First-principles data

Crystal; Space group; Case; Theory; Remark; Result
SrCo2Al9; P6/mmm, #191; r2SCAN structure; HSE06; -; "product of bulk resistivity and electron mean free path for current along a, with constant mean free path 44.0 ×10⁻¹⁶ Ω m²; ρλ along the c axis at constant λ 23.3 ×10⁻¹⁶ Ω m²; ρλ (constant λ, from direction-averaged σ) 34.0 ×10⁻¹⁶ Ω m²"
LaIrGe3; I4mm, #107; r2SCAN structure; LAK; -; "product of bulk resistivity and electron mean free path for current along a, with constant mean free path 25.2 ×10⁻¹⁶ Ω m²; ρλ along the c axis at constant λ 17.3 ×10⁻¹⁶ Ω m²; ρλ (constant λ, from direction-averaged σ) 21.8 ×10⁻¹⁶ Ω m²"
Y2CuGe6; Amm2, #38; r2SCAN structure, axes b < a < c; r²SCAN; -; "product of bulk resistivity and electron mean free path for current along a, with constant mean free path 21.9 ×10⁻¹⁶ Ω m²; resistivity–mean free path product for transport along b, constant-λ approximation 20.4 ×10⁻¹⁶ Ω m²; ρλ along the c axis at constant λ 37.0 ×10⁻¹⁶ Ω m²; ρλ (constant λ, from direction-averaged σ) 24.7 ×10⁻¹⁶ Ω m²"
YOsB4; Pbam, #55; r2SCAN structure, axes c < a < b; GGA-PBEsol; -; "product of bulk resistivity and electron mean free path for current along a, with constant mean free path 24.7 ×10⁻¹⁶ Ω m²; resistivity–mean free path product for transport along b, constant-λ approximation 25.7 ×10⁻¹⁶ Ω m²; ρλ along the c axis at constant λ 33.2 ×10⁻¹⁶ Ω m²; ρλ (constant λ, from direction-averaged σ) 27.4 ×10⁻¹⁶ Ω m²"
Zr2Ni2Sn; P4_2/mnm, #136; r2SCAN structure; r²SCAN; -; "product of bulk resistivity and electron mean free path for current along a, with constant mean free path 30.7 ×10⁻¹⁶ Ω m²; ρλ along the c axis at constant λ 17.9 ×10⁻¹⁶ Ω m²; ρλ (constant λ, from direction-averaged σ) 24.8 ×10⁻¹⁶ Ω m²"
L10 MgIn; -; r2SCAN structure; r2SCAN with spin–orbit coupling; -; "product of bulk resistivity and electron mean free path for current along a, with constant mean free path 7.91 ×10⁻¹⁶ Ω m²; ρλ along the c axis at constant λ 8.81 ×10⁻¹⁶ Ω m²; ρλ (constant λ, from direction-averaged σ) 8.19 ×10⁻¹⁶ Ω m²"
C15 NaPt2; Fd-3m, #227; r2SCAN structure; r²SCAN; -; resistivity–mean free path product, constant-λ approximation 13.1 ×10⁻¹⁶ Ω m²
Bi2Ge3Te6; R3m; r2SCAN structure; r2SCAN with spin–orbit coupling; "without dispersion, so weakly bound layers or chains may lie too far apart; its Fermi surface is small, so slight doping could change this greatly; it has a gap, or nearly one, in some functional, so may be no metal"; "product of bulk resistivity and electron mean free path for current along a, with constant mean free path 309 ×10⁻¹⁶ Ω m²; ρλ along the c axis at constant λ 668 ×10⁻¹⁶ Ω m²; ρλ (constant λ, from direction-averaged σ) 377 ×10⁻¹⁶ Ω m²"
Ti3Ni4; R-3, #148; r2SCAN structure; r²SCAN; -; "product of bulk resistivity and electron mean free path for current along a, with constant mean free path 20.4 ×10⁻¹⁶ Ω m²; ρλ along the c axis at constant λ 13.0 ×10⁻¹⁶ Ω m²; ρλ (constant λ, from direction-averaged σ) 17.1 ×10⁻¹⁶ Ω m²"
SrPtIn4; Cmcm, #63; r2SCAN structure, axes a < c < b; r²SCAN; -; "product of bulk resistivity and electron mean free path for current along a, with constant mean free path 13.9 ×10⁻¹⁶ Ω m²; resistivity–mean free path product for transport along b, constant-λ approximation 24.9 ×10⁻¹⁶ Ω m²; ρλ along the c axis at constant λ 18.6 ×10⁻¹⁶ Ω m²; ρλ (constant λ, from direction-averaged σ) 18.1 ×10⁻¹⁶ Ω m²"
filled β-Mn-type Mo3Ni2N; -; r2SCAN structure; r2SCAN with spin–orbit coupling; -; resistivity–mean free path product, constant-λ approximation 41.3 ×10⁻¹⁶ Ω m²
LuPdAl; P-62m, #189; r2SCAN structure; GGA-PBEsol; -; "product of bulk resistivity and electron mean free path for current along a, with constant mean free path 18.8 ×10⁻¹⁶ Ω m²; ρλ along the c axis at constant λ 7.85 ×10⁻¹⁶ Ω m²; ρλ (constant λ, from direction-averaged σ) 12.8 ×10⁻¹⁶ Ω m²"